An interstitial Ti atom (Ti_i) in zinc-blende indium monoantimonide (space group F-43m, No. 216) (under the most favourable growth conditions for the dopant, Δμ_Ti = -0.82 eV relative to the elemental phase) was studied in r2SCAN+rVV10 with HSE06 band edges (remark: an unsure finite-size correction; a lower state may be missing; not checked against measurements), where its formation energy (charge +3, Fermi level at VBM) equals 1.39 eV, its formation energy (charge +2, Fermi level at VBM) equals 1.39 eV, its formation energy (charge +1, Fermi level at VBM) equals 1.61 eV and its E_form (EF at midgap) equals 1.75 eV.